We ran rev-vdW-DF2 on Ta(N(CH3)2)4 adsorbed on N-terminated ε-TaN(10-11) and found that its nearest-neighbour Ta_ads–N_surf distance is 2.49 angstrom, its shortest bond from adsorbate Ta to surface Ta is 3.07 angstrom, its nearest-neighbour N_ads–Ta_surf distance is 2.15 angstrom, its maximum Ta-N bond length within the adsorbate is 2.46 angstrom and its maximum C-N bond length within the adsorbate is 1.49 angstrom.